Computed values

Crystal; Space group; Functional; Remark; E_mix (ref. Sn₂Ge₃Se₂Te₃ and Sn₂Ge₃Se₂S₃, both Cm) [meV atom⁻¹]
ordered Sn₀.₄Ge₀.₆Se₀.₄Te₀.₄S₀.₂; Cm; PBEsol; doubtful: the cell and its end members may not have kept one structure; 6.676